Calculated properties

Task: estimate the r2SCAN meta-GGA result for an As(S) center in Cu3 S3 Se1 V1 in R3m, #160 (1/12 substitution).
Answer: a-axis length 7.755 Å, c lattice constant 9.259 Å, average distance from the dopant site to its 4 nearest neighbors 2.370 Å and ΔV_atom/V_atom 0.787 %

Task: estimate the DFT-LDA result for a Va(P)^0 center (next to 4 In) in Al1 As4 In7 P4 in Cmm2, #35 (32 atoms per supercell) (remark: doubtful).
Answer: total spin moment per cell 0.400 μ_B and max. atomic spin moment ms 0.041 μ_B

Q: What does GGA-PBEsol give for Cu7 Pd1 Sr8 in Amm2, #38 (close dopant pair)?
A: The electronic DOS in a window of about ±0.4 eV centered on the Fermi energy is 0.596 states/eV per atom.

Q: What does PET-MAD-S 1.6 (machine-learned potential) give for a Na(Hf) center (13-fold site) in Hf3 Te2 in I4/mmm, #139 (1/15 substitution) (remark: doubtful: it includes the strain energy of another functional's geometry)?
A: The ΔE_sub is 1.26 eV.

Q: What does SevenNet-0 (machine-learned potential) give for Al2 In1 N4 Y1 in C2/m, #12?
A: The G_VRH is 80.92 GPa, the aggregate Young's modulus Y (VRH) is 212.9 GPa, the highest phonon frequency at q = 0 for the cell used in the calculation is 642.8 1/cm, the polycrystalline Poisson's ratio ν (Hill average) is 0.315, the speed of sound (longitudinal, polycrystalline) is 7.207 km s⁻¹ and the transverse acoustic velocity vT in polycrystalline form is 3.743 km s⁻¹.

Task: estimate the r2SCAN meta-GGA result for a neutral N vacancy (site 3 of 4) in KCN4HO5 in Cc (24-atom cell, from the pure elements).
Answer: formation energy E_f 1.85 eV

Task: estimate the r2SCAN meta-GGA result for MgHgBeS3 in P3m1.
Answer: a-axis length 3.868 Å, c lattice constant 9.661 Å, density 4.379 g cm⁻³, mean nearest-neighbour distance 2.289 Å and shortest interatomic contact 2.055 Å

Q: What does MACE-MPA-0 (machine-learned potential) give for a neutral Al-on-Pt antisite in Pt2CuAl in P4/mmm (32-atom cell, from the pure elements)?
A: The formation energy E_f is 0.55 eV.

Task: estimate the HSE06 hybrid DFT result for Ag6 Nb1 Ta2 in R-3m, #166.
Answer: E_form 0.35 eV atom⁻¹

Task: estimate the GGA-PBEsol result for B substituting for O in La3GaO in Pm-3m (1 in 8).
Answer: electronic DOS in a window of about ±0.4 eV centered on the Fermi energy 0.684 states/eV per atom

Task: estimate the HSE06 hybrid DFT result for an O(i)^0 center in P1 Ru2 Si1 Sr1 in I4mm, #107 (25 atoms per supercell).
Answer: electronic DOS in a window of about ±0.4 eV centered on the Fermi energy 0.267 states/eV per atom

Task: estimate the r2SCAN meta-GGA result for the (11-20) surface of ScBN2 in P3m1 (9.1 Å film).
Answer: ionization potential (IP) 2.60 eV

Task: estimate the GGA-PBEsol result for Sr5TaSb3O15 in P3m1.
Answer: directional harmonic mean hole mass ⟨1/mh*⟩⁻¹ 1.524 m0

Q: What does HSE06 hybrid DFT give for Fe1 Mn2 Ni4 Pt1 in Cmmm, #65?
A: The net spin moment is 1.80 μ_B/atom.

Task: estimate the N12 result for a Va(Ni)^0 center (site 4 of 4) in Ni9 Sb2 Ti1 in P4/mmm, #123 (48 atoms per supercell).
Answer: electronic DOS in a window of about ±0.4 eV centered on the Fermi energy 0.646 states/eV per atom

Task: estimate the BEEF-vdW result for the (100) surface of LaFeSi2 in Cmcm (4.1 Å film).
Answer: work function Φ 3.51 eV

Task: estimate the HSE06 hybrid DFT result for a Pb(Ga) center (site 3 of 4) in Al1 Ga4 N2 P3 in R3m, #160 (1/12 substitution).
Answer: electronic DOS in a window of about ±0.4 eV centered on the Fermi energy 0.121 states/eV per atom

Q: What does GGA-PBEsol give for the (110) surface of RhCo3 in P4/mmm (3.6 Å film)?
A: The calculated bandgap energy is 0.00 eV.

Q: What does HSE06 hybrid DFT give for Bi1 Ca1 Cu1(10-10) surface in P63mc, #186 (thickness t = 15.9 Å) (remark: doubtful: it includes the strain energy of another functional's geometry)?
A: The surface energy is 0.92 J/m^2.

Q: What does r2SCAN+SOC give for Al2 Ga3 Y1(10-10) surface in P-3m1, #164 (thickness t = 11.7 Å)?
A: The electronic DOS in a window of about ±0.2 eV centered on the Fermi energy is 0.365 states/eV per atom.

Q: What does r2SCAN meta-GGA give for O1 S1 Zn2(110) surface in I-42d, #122 (thickness t = 7.0 Å)?
A: The electron affinity is 4.00 eV.

Task: estimate the HSE06 hybrid DFT result for Be1 P2(001) surface in C2/c, #15 (thickness t = 3.7 Å).
Answer: surface energy 1.47 J/m^2

Q: What does GGA-PBEsol give for CoNi2Ga6 in P-3m1?
A: The E_form is -0.29 eV atom⁻¹.

Task: estimate the EAM (force field) result for Co1 Fe3 in P4/nmm, #129.
Answer: bulk modulus B0 179 GPa

Task: estimate the HSE06 hybrid DFT result for Au1 Cu2 Y4 Zn1 in R-3m, #166.
Answer: electronic DOS in a window of about ±0.2 eV centered on the Fermi energy 0.535 states/eV per atom

Q: What does vdW-DF3-opt1 give for a Va(Cu)^0 center in Ca1 Cu4 Rh1 in F-43m, #216 (24-atom supercell, elemental reference states) (remark: doubtful: it includes the strain energy of another functional's geometry)?
A: The formation energy E_f is 1.08 eV.

Task: estimate the r2SCAN meta-GGA result for Al2 Ca1 Te4(100) surface in I422, #97 (thickness t = 4.0 Å).
Answer: ionization potential (IP) 5.70 eV

Task: estimate the rev-vdW-DF2 result for Mo1 S1 Te1 in P63mc, #186.
Answer: calculated maximum gap around the Fermi energy 0.452 eV and calculated gap between the highest occupied and lowest unoccupied levels 0.452 eV

Q: What does HSE06 hybrid DFT give for the (100) surface of Sc5S2 in C2/c (14.5 Å film) (remark: doubtful: it includes the strain energy of another functional's geometry)?
A: The surface energy is 1.50 J/m^2.

Q: What does r2SCAN meta-GGA give for Ca1 La4 Te5(110) surface in I4/mmm, #139 (thickness t = 12.7 Å)?
A: The work function Φ is 2.87 eV.

Q: What does HSE06 hybrid DFT give for the (010) surface plane of tsumgallite (HGaO2) (thickness t = 4.5 Å)?
A: The ionization potential (IP) is 9.64 eV.

Task: estimate the r2SCAN+SOC result for a B(C) center (site 3 of 5) in C5 Si2 Ti2 W1 in R3m, #160 (1/20 substitution) (remark: doubtful: it includes the strain energy of another functional's geometry).
Answer: ΔE_sub 1.97 eV